Compound; Case; Method; Remark; min. d(H–Ru), adsorbate H to surface Ru [angstrom]; Largest adsorption-induced change in Si-H bond length [angstrom]; Largest adsorption-induced change in Si-C bond length [angstrom]
SiHMe3 adsorbed on Ru(0001), with a quarter layer of O in hcp hollows (2×2); not dissociated, surface concentration 0.99E14 cm-2; r²SCAN+rVV10; at best metastable, as a reacted form is lower in r2SCAN+rVV10; 1.74; 0.055; -0.015